Calculated properties

Task: estimate the DFT (r2SCAN) result for tetragonal Mn₂FeS₃ (001) (space group I4̄m2, #119).
Answer: γ_surf 0.68 J/m²

Q: What does r2SCAN+D4 give for tetragonal tungsten dioxydiiodide (100) (space group I4/m, #87)?
A: The γ_surf is 0.08 J/m².